Cu4Zn2Sn2SeS3Te4 in Cm, no. 8
functional: MS-PBEl
remark: doubtful: it includes the strain energy of another functional's geometry
energy of mixing from Cu2ZnSnSe2Te2 and Cu2ZnSnS2Te2 in the Fmm2 structure: -0.237 meV/atom